{"compound": "Bi2ZnF11", "space_group": "Ibam", "method": "r2SCAN", "average Bader charge of Bi [e]": 2.82, "average Bader charge of Zn [e]": 1.60, "average Bader charge of F [e]": -0.66}